Simulation summary

formula  system  functional  remark  ⁴³Ca Fermi-contact hyperfine constant [MHz]  anisotropic ⁴³Ca hyperfine constant b (A∥ = a + 2b) [MHz]
alpha-GaN  defect pair of Mn at the Ga position and Ca at the Ga position, charge +1, spin 1, about Cs symmetry, nucleus: Ca with 4 N at 2.21 to 2.29 Å, part of the defect, 3.18 Å from the atom with the most spin  HSE  the isotropic part lacks core polarization  -1.68  -0.15
bixbyite Y2O3  defect pair of Hf at the Y position and Ca at the Y position, charge +1, spin 1/2, on the Y site with 6 O at a mean 2.28 Å and the Y site with 6 O at a mean 2.28 Å, about C1 symmetry, nucleus: Ca with 6 O at 2.34 to 2.51 Å, part of the defect, 2.51 Å from the atom with the most spin  PBEsol on HSE06 geometries  the isotropic part lacks core polarization  0.76  -0.34